Calculated properties

compound & space group & case & theory & avg. NN distance rNN [angstrom] & distance between the top and bottom atomic planes of the slab [angstrom] & shortest nearest-neighbor distance [angstrom] \\
\hline
(100)-oriented Ba2HgSb2 surface & Cmc2_1, no. 36 & 9.7 Å thick film & HSE & 3.035 & 8.254 & 2.718 \\
(100)-oriented Ga2InLaPt surface & P4/nmm, no. 129 & 4.4 Å thick film & r²SCAN & 2.710 & 3.173 & 2.547 \\
(110)-oriented Pd3Se surface & Cmcm, no. 63 & 13.6 Å thick film & r²SCAN & 2.405 & 12.64 & 2.360 \\
V3Zn3Al & P63/m & (0001) surface, 6.5 Å film & r²SCAN & 2.603 & 4.634 & 2.473 \\